{"formula": "NbMo2", "sg": "P-3m1", "case": "(0001) surface, 5.6 Å film", "xc": "DFT (PBE)", "density of states N(E) averaged over approximately E_F ± 0.2 eV [states/eV per atom]": 1.264}
{"formula": "HfNb2Zr3C3N3", "sg": "P31m", "case": "(10-10) surface, 14.3 Å film", "xc": "r2SCAN meta-GGA", "density of states N(E) averaged over approximately E_F ± 0.2 eV [states/eV per atom]": 0.350}
{"formula": "ordered Si₁.₅Ge₀.₅C", "sg": "I4̄m2", "case": "(100) surface, t_film = 6.6 Å", "xc": "DFT (PBE)", "density of states N(E) averaged over approximately E_F ± 0.2 eV [states/eV per atom]": 0.203}
{"formula": "WGe", "sg": "P2₁3", "xc": "DFT (PBEsol)", "density of states N(E) averaged over approximately E_F ± 0.2 eV [states/eV per atom]": 0.643}
{"formula": "Hf3TiC2N2", "sg": "P4mm", "case": "(110) surface, 6.8 Å film", "xc": "r2SCAN meta-GGA", "density of states N(E) averaged over approximately E_F ± 0.2 eV [states/eV per atom]": 0.237}
{"formula": "CuAuSn", "case": "(001) film, about 13 Å thick", "xc": "DFT (PBE)", "density of states N(E) averaged over approximately E_F ± 0.2 eV [states/eV per atom]": 0.401}
{"formula": "Fe₃NiSi₂", "sg": "Amm2", "case": "(010) surface, t_film = 7.8 Å", "xc": "DFT (PBEsol)", "density of states N(E) averaged over approximately E_F ± 0.2 eV [states/eV per atom]": 0.727, "spin polarization near the Fermi level [%]": -12.60, "largest local magnetic moment (spin contribution) [μB]": 2.089}
{"formula": "B2 SiRu", "xc": "r2SCAN meta-GGA", "remark": "doubtful", "density of states N(E) averaged over approximately E_F ± 0.2 eV [states/eV per atom]": 0.105}
{"formula": "YCu₂Ge₂", "sg": "I4/mmm", "case": "(100) surface, t_film = 6.0 Å", "xc": "DFT (PBEsol)", "density of states N(E) averaged over approximately E_F ± 0.2 eV [states/eV per atom]": 0.561}
{"formula": "ordered HfTe₁.₅S₁.₅", "sg": "Pm", "xc": "DFT-LDA", "density of states N(E) averaged over approximately E_F ± 0.2 eV [states/eV per atom]": 0.167}
{"formula": "Ni2Cu3Al5", "sg": "P4/mmm", "case": "(110) surface, 8.3 Å film", "xc": "DFT (PBE)", "density of states N(E) averaged over approximately E_F ± 0.2 eV [states/eV per atom]": 0.367}
{"formula": "CdPb", "sg": "P6̄m2", "case": "(112̄0) surface, t_film = 8.5 Å", "xc": "DFT (PBEsol)", "remark": "doubtful", "density of states N(E) averaged over approximately E_F ± 0.2 eV [states/eV per atom]": 0.491}